Computed values

* zinc-blende GeSi, Fe-for-Si substitution (FeSi): r2SCAN meta-GGA (remark: this charge state isn't settled) Bader charge of the Fe atom (defect charge -1) 0.34 e, Bader charge of the Fe atom (defect charge -2) 0.38 e